{"formula": "orthorhombic NbSi", "sg": "Cmcm", "xc": "r2SCAN meta-GGA", "magnetic moment [μ_B/atom]": 0.0}